Simulation summary

a parallel-plate capacitor of wurtzite-type Al0.67Sc0.33N(0001) with both Al(111) plates grounded (8 cation planes thick, ordered alloy with zigzag chains of the rarer cation, fcc Al strained to fit the film, abrupt single-domain model, with 1/3 H added for each outermost cation at its top interface, polarized away from the top interface) was studied in PBEsol on r2SCAN+rVV10 geometries (remark: the same calculation in HSE06 missed its lab check; an electrode reconstructed), where its EC − EF at the interface that the polarisation points away from equals 0.78 eV, its n-type SBH (polarization into the interface) equals 0.91 eV, its hole barrier Φh at the interface with negative bound polarization charge equals 2.09 eV and its hole Schottky barrier height with polarization pointing toward the interface equals 1.96 eV.

Within r2SCAN+rVV10, perovskite-type BaTiO3 in which hafnium replaces 4 of the titanium atoms in 8 formula units (unstressed Cc phase, one quasi-random configuration, a ≤ b ≤ c in the pseudocubic frame) (remark: not checked against measurements; the cell is polar, so this may be a frozen ferroelectric's response; includes local shifts around the defects) is found to have a P_ionic from formal oxidation states of 10.4 μC/cm².

Within RPBE//r2SCAN+rVV10, the reaction InMe3 → InMe2* + Me* (InMe3 = trimethylindium) on clean TiN(100) surface (simulation cell cross-section 1.16 nm²) (remark: not checked against measurements) is found to have an E(adsorbed products) − E(separated reactants), with the surface annealed of 0.52 eV.

Within scalar-relativistic r2SCAN, a free neutral La atom (lowest spin-unrestricted state found) (remark: r2SCAN's free La atom has a configuration that isn't the lowest in CCSD(T)) is found to have a net number of unpaired spins of 3 and a highest occupied orbital energy of -2.94 eV.

Within binary-encounter-Bethe (BEB) theory on Hartree-Fock orbitals with an ωB97M-V threshold, gaseous MgHCl (name: chlorohydridomagnesium) (remark: not checked against measurements) is found to have a total electron impact ionisation cross-section at 100 eV of 6.02 Å², a total electron impact ionisation cross-section at 200 eV of 4.43 Å², a total electron impact ionisation cross-section at 500 eV of 2.45 Å² and a total electron impact ionisation cross-section at 1000 eV of 1.45 Å².

Within r²SCAN, a Ga atom (bonded to 4 O; 3.74 Å from the defect) at an O vacancy holding one H (charge -1; as H on metal; the missing O was bonded to 1 In and 3 Zn; nearest metals In at 1.4 Å, Zn at 2.2 Å, Zn at 2.4 Å, Zn at 3.0 Å and In at 3.2 Å) in InGaZnO4 (amorphous) (remark: such values missed their lab check; a learned potential made the glass; metals trap two of the electrons, and in HSE06 such forms are almost never as stable as charge +1; includes a lasting rearrangement of the glass) is found to have a ⁷¹Ga quadrupole coupling constant (C_Q) of -21.5 MHz and an EFG asymmetry parameter η of 0.59.

the reaction Al(EtCp)(CH3)* → Al(CH3)* + (EtCp)* on Al/Ni-terminated NiAl(110) was studied in harmonic transition-state theory on rev-vdW-DF2 (remark: this method missed its lab check on barriers), where its decadic logarithm of the forward rate coefficient in s⁻¹ at 200 °C equals 8.6, its decadic logarithm of the forward rate coefficient in s⁻¹ at 300 °C equals 9.2, its decadic logarithm of the forward rate coefficient in s⁻¹ at 400 °C equals 9.7 and its log10 of the reverse rate constant in s⁻¹ at 300 °C, per site at unit coverages equals 8.9.

Slip by 1/2[1-10] on the (111) plane in aluminium nitride (F-43m, no. 216) (glide-set plane) was studied in HSE06 on r2SCAN geometries (remark: not checked against measurements), where its unstable stacking energy, atoms relaxed laterally as well as along the fault normal equals 2281 mJ/m².

The Ru_Al-H_i pair in aluminium (Fm-3m, no. 225) (108-site supercell, pair separation 3.34 Å, 3 common host neighbors, H coordinated by 6 Al) was studied in r²SCAN, where its closest H-Al contact equals 1.96 Å.

An interstitial germanium atom (Ge(i)) in dititanium nitride (P4_2/mnm, no. 136) was studied in optB86b-vdW on r2SCAN geometries (remark: not checked against measurements; a lower, disordered structure isn't counted; it pushes an atom of N off its site), where its heat of solution of Ge from bulk germanium equals 3.29 eV.

the formation of CH* and adsorbed atomic carbon from CHC* on ruthenium (0001) precovered with I at an areal density of 5.9 at./nm² (cell cross-section 1.02 nm^2) was studied in harmonic transition-state theory on rev-vdW-DF2 (remark: this method missed its lab check on clean surfaces' barriers), where its decadic logarithm of the forward rate coefficient in s⁻¹ at 200 °C equals 1.1, its decadic logarithm of the forward rate coefficient in s⁻¹ at 300 °C equals 3.2, its decadic logarithm of the forward rate coefficient in s⁻¹ at 400 °C equals 4.6 and its log10 of the reverse rate constant in s⁻¹ at 300 °C, per site at unit coverages equals 0.7.

the NiSi2(111) surface reaction SiH2N(C(CH3)(NCH(CH3)2))(CH(CH3)2) → iPr-amd + SiH2 (Si termination, all species adsorbed) (iPr-amd: N,N'-diisopropylacetamidinate) was studied in harmonic transition-state theory on r2SCAN+rVV10//rev-vdW-DF2 (remark: the same calculation in rev-vdW-DF2 missed its lab check on barriers), where its decadic logarithm of the forward rate coefficient in s⁻¹ at 200 °C equals 5.3, its decadic logarithm of the forward rate coefficient in s⁻¹ at 300 °C equals 6.7, its decadic logarithm of the forward rate coefficient in s⁻¹ at 400 °C equals 7.8 and its log10 of the reverse rate constant in s⁻¹ at 300 °C, per site at unit coverages equals 6.5.

Tungsten at the hafnium position (W(Hf)) in hafnium zirconate (Pc, no. 7) (net magnetization 1 μB (q = -3), 0 μB (q = -4)) was studied in r²SCAN (remark: one charge would lose its carrier to a band; this method missed its lab check), where its charge-state transition level (4-/3-) referenced to the VBM equals 4.56 eV and its charge-state transition level (4-/3-) under the CBM equals -0.09 eV.

Within r2SCAN+rVV10, the reaction Si-C + H2 → Si-H + H-C of one molecule with one Si-C bond in hydrogenated amorphous silicon carbide (a-SiC:H, 42 at.% H, Si40C44H60 cell) (at one 1.97 Å bond picked for a low transition state, with the attacked Si bonded to 3 C and 1 Si, and the leaving C to 2 H and 2 Si at angles of 103°, 110° and 130° to the bond) (remark: the glass is a bond-switching model) is found to have a change in zero-point energy on forming the prereaction complex from the gas-phase molecule and the empty glass of 0.15 eV and a ΔE_ZPE for the reaction (starting from the free gas and the empty glass) of 0.28 eV.

Within r2SCAN+rVV10//rev-vdW-DF2, C6H6* dissociation to cyclo[CCHCHCHCHCH]* and H* over Rh(211) (remark: the same calculation in rev-vdW-DF2 missed its lab check; the slab's lower magnetic state isn't used) is found to have a reaction barrier measured from the adsorbed reactant of 0.78 eV and a TS energy vs. gas-phase reactant of -2.17 eV.

the first transition state in the aqueous cleavage of the Si-C bond of SiF3-CH3 (a cluster model of a low-k organosilicate) by OH⁻ (3 further explicit waters, etchant at 1 mol/L, associative path; at this point: Si-O forms and H transfer) was studied in ωB97M-V/SMD//B3LYP-D4, where its WBI of the Si–C bond to the leaving group equals 0.85, its IAO net charge q(Si) of the central atom equals 2.01 e, its net atomic charge of the leaving C from IAO population analysis equals -0.96 e and its Wiberg bond index of the forming Si–O bond equals 0.06.

Within RPBE-D3//r2SCAN+rVV10, SiMe3(NMe2) adsorbed on hydroxylated monoclinic HfO2(-111), with 2.3 terminal OH, 2.3 bridging OH and 2.3 H2O per nm² (non-dissociative adsorption, θ = 0.76 nm⁻²) (remark: not checked against measurements) is found to have an adsorption energy E_ads (negative = exothermic) of -0.75 eV.

An ordered monolayer of the alkyne C12H5F17 (Ge-H* + R-C≡CH → Ge-CH=CHR*, R = 1H,1H,2H,2H-perfluorodecyl) on Ge(100)-(2×1), with one H on each dimer atom (3.13 molecules per nm², 2 per cell) was studied in rev-vdW-DF2 (remark: not checked against measurements), where its SAM formation energy per molecule vs the unfunctionalized surface and gas-phase precursor (negative if exothermic) equals -2.52 eV and its SAM formation energy per area vs the unfunctionalized surface and gas-phase precursor (favorable when negative) equals -7.9 eV/nm².

Within ωB97M-V//ωB97X-D3(BJ), the addition MoO2I2(g) + SiH4(g) → MoO(SiH3)(OH)I2(g) (remark: not checked against measurements) is found to have a ΔrH(298 K) of 21.2 kJ mol⁻¹, a reaction free energy ΔG at 100 °C and 1 bar of 72.0 kJ mol⁻¹, a reaction free energy ΔG at 200 °C and 1 bar of 85.5 kJ mol⁻¹, a reaction free energy ΔG at 300 °C and 1 bar of 98.8 kJ mol⁻¹ and a reaction free energy ΔG at 400 °C and 1 bar of 111.8 kJ mol⁻¹.

Within ωB97M-V/C-PCM//B3LYP-D4, the aqueous cleavage of the Si-O bond of Si(OH)3-OGe(OH)3 (a cluster model of SiGe's oxide) by H3PO4 (3 further explicit waters, etchant at 1 mol/L, associative path) (remark: this method missed its lab check; the change with temperature is unreliable) is found to have a lg(k/s⁻¹) per bond from Eyring theory at 80 °C and c(etchant) = 1 mol/L of 0.8 and a lg(k/s⁻¹) per bond from Eyring theory at 160 °C and c(etchant) = 1 mol/L of 0.7.

CH3OH* → CH2OH* + H* on ethylbenzene-precovered Mo(110) (1.7 molecules/nm²) (1.75 nm² cell, PhEt: ethylbenzene) was studied in RPBE//rev-vdW-DF2 (remark: the search may have missed a lower arrangement of the layer; the clean surface's cell may differ in width), where its transition-state energy relative to that on the clean surface, both referenced to the gas phase equals 0.38 eV.

atomic Cl adsorbed on bare α-MoO3(010) (coverage 0.77 per nm²) was studied in HSE06-D3//r2SCAN+rVV10 (remark: not checked against measurements), where its adsorption energy E_ads (negative = exothermic) equals -0.14 eV and its E_ads (vs. ½ Cl2) equals 1.17 eV.

Within transition-state theory on r2SCAN+rVV10, the reaction Ru(tmm)(CO)3 → Ru(tmm)(CO)2* + CO (Ru(tmm)(CO)3 = tricarbonyl(trimethylenemethane)ruthenium) at a full inhibitor layer of acetic acid (bound by AcOH + OH* → C2H3O2* + H2O; 4.1 per nm²), less one molecule per cell, on OH-terminated amorphous TiO2 (4.1 OH nm⁻²) (cell footprint 1.46 nm², gas pressure set to 10 Pa) (remark: not checked against measurements; from a constrained structure, not a true saddle; one patch of a glass that a learned potential made; with estimated vibrations) is found to have a common logarithm of the net per-site reaction rate in s⁻¹ at 150 °C, competition from other reactions ignored of -12.7, a common logarithm of the net per-site reaction rate in s⁻¹ at 250 °C, competition from other reactions ignored of -10.5 and a common logarithm of the net per-site reaction rate in s⁻¹ at 350 °C, competition from other reactions ignored of -8.9.

Within B3LYP-D4/C-PCM, the first intermediate in the aqueous cleavage of the Si-O bond of SiF3-OSiF3 (a cluster model of SiO2) by water (3 further explicit waters, in pure water, associative path; at this point: adduct) is found to have a distance between the central Si and the leaving O of 1.676 Å.

An O atom (in CO; bonded to C) of reacted CO (inserted into a surface Si-Si bond) on F-terminated Si(100)-(2×1) (one F per dimer atom) (adsorption density 0.85 nm⁻²) was studied in r2SCAN ΔSCF on r2SCAN+rVV10 geometries (remark: not checked against measurements; other products may be lower; less sure, as electrons probably drifted into a level that the hole pulls down), where its O 1s CLS vs. C-bonded O in gas-phase CO equals -5.67 eV and its final-state relaxation contribution to the O 1s chemical shift from oxygen bonded to carbon in the free CO molecule equals -4.81 eV.

The metal with the most spin at an O vacancy (charge +1) in amorphous In-Ga-Zn-O (In:Ga:Zn = 4:2:3) was studied in HSE06 on r2SCAN geometries (remark: not checked against measurements; a learned potential made the glass; this method's Ga and In couplings were 30 to 70% too small in two measured radicals; the isotropic part lacks core polarization; such forms are almost never the stable ones; some sites may ionize in a larger cell), where its isotropic ⁶⁹Ga hyperfine coupling (mean over 8 sites where that is Ga) equals 1781 MHz, its isotropic ⁶⁹Ga hyperfine coupling (lowest of 8 sites where that is Ga) equals 564 MHz, its isotropic ⁶⁹Ga hyperfine coupling (highest of 8 sites where that is Ga) equals 2910 MHz and its scatter (1σ) of the isotropic ⁶⁹Ga hyperfine coupling (over 8 sites where that is Ga) equals 786 MHz.

polar orthorhombic HfO2 doped with 6.25% Si (cation-site basis), dopant-ordered by filling adjacent cation planes perpendicular to the Pca2_1 c axis in turn (stress-free Hf30Si2O64 cell, monodomain, 1 = long axis, 3 = polarization direction with fluorite as the nonpolar reference) was studied in r2SCAN+rVV10 (remark: not checked against measurements; uncertain, as one strain is very soft), where its piezoelectric modulus d33 equals -1.9 pm/V, its piezoelectric modulus d31 equals -5.0 pm/V, its piezoelectric modulus d32 equals -0.9 pm/V, its piezoelectric modulus d15 equals -5.7 pm/V and its piezoelectric modulus d24 equals 6.3 pm/V.

the gas-phase dissociative electron attachment e⁻ + HfF4(PMe3) → HfF3(PMe3) + F⁻ was studied in B2GP-PLYP-D3(BJ)//ωB97X-D3(BJ) (remark: not checked against measurements), where its thermodynamic threshold (T = 0 K) equals 3.64 eV.

In on Ga's site next to interstitial H in wurtzite GaN (P63mc) (charge +1, Cs symmetry, local vibrational mode: the highest of 6, mainly a stretch of N-H) was studied in HSE06 at r2SCAN's lattice, where its harm. freq. equals 3305 cm-1.

Within ωB97X-D3(BJ), gaseous GaH2(OH)⁺ (doublet, cation of: dihydrido(hydroxo)gallium) is found to have a stockholder (Hirshfeld) charge on Ga of 0.75 e, a charge from Hirshfeld population analysis on each terminal H bound to the central Ga of -0.02 e, a Hirshfeld charge of the hydroxo ligand of 0.29 e, a Ga Hirshfeld spin population of 0.02, a Hirshfeld spin population on each terminal H atom bonded to the central Ga of 0.03 and a Hirshfeld spin density on the hydroxide ligand of 0.92.

Within rev-vdW-DF2//r2SCAN+rVV10, the etch step *ZrBr + HBr(g) → *ZrBr-Br + H (on 1 O) (HBr splitting its H-Br bond; once the site has reacted with 1 HBr) on clean m-ZrO2(-111) (1.33 nm^2 surface supercell) (remark: not checked against measurements) is found to have an E_ads before reaction (negative = bound) of -0.64 eV.

Within r²SCAN, C at the coincidence interface of Mo(110) with N-terminated wurtzite AlN(000-1) (one solute atom per 0.84 nm², matched at 6:5 surface cells, rotated by 19.5°, AlN strained by 1.4% and -0.6%) (remark: not checked against measurements; an idealized interface, with no sites tried inside the AlN; includes a transfer of charge that parted faces wouldn't have) is found to have a fracture-surface segregation energy of an interstitial solute relative to bulk Mo, solute on the AlN side (negative if bound) of -2.77 eV.